First-principles data

Crystal, Symmetry, System, Functional, Remark, Result, expt.
Co4B3, "C2/c, no. 15", -1.5% biaxial strain parallel to (100), PBE, -, magnetic moment per atom 0.2 μB/atom, -
HAlO2, Pa-3, +2.4% uniaxial strain along [001], HSE06@PBE, -, theoretical VBM–CBM gap 7.2 eV, -
AlGa2InO6, "R3, no. 146", "ε_[0001] = +3%, uniaxial", GW (G₀W₀@PBE), -, theoretical VBM–CBM gap 4.3 eV, -
SnCuAg2, "P21/m, no. 11", "ε_[001] = +1%, uniaxial", PBEsol, -, N(E) within ~0.2 eV of EF 0.248 states/eV per atom; strain energy Es 0.215 meV atom⁻¹; uniaxial stress (tension positive) 0.395 GPa, -
ordered GeS0.5Se0.5, "P4/mmm, no. 123", -, PBEsol, -, E_f -0.2 eV atom⁻¹, -
ScTaO4 (scandium tantalate), "Cmmm, no. 65", with the lattice vectors of YTaO4, PBEsol, doubtful, electron band mass 0.91 m0, -
B2 cesium bromide, -, -, PBE+D3(BJ), -, total (electronic + ionic) dielectric constant 8, "static permittivity 6.38 (CsCl structure, 298 K, at 1.6 kHz)"
Sn2Pb2Cu, "Ccc2, no. 37", -, PET-OMAD-S (machine-learned potential), -, lowest optical-branch frequency at the BZ center (negative for an imaginary mode) 25.55 cm^-1, -